Calculated properties

compound	symmetry	method	result
Ti6SnSb	Pm-3	PBEsol	density 6.36 g/cm³; energy above competing phases 3 meV/atom; states at Fermi level 1.70 per eV per atom
Ruddlesden–Popper Sr3V2O7	I4/mmm	r2SCAN+U	density 5.24 g/cm³; energy above competing phases 7 meV/atom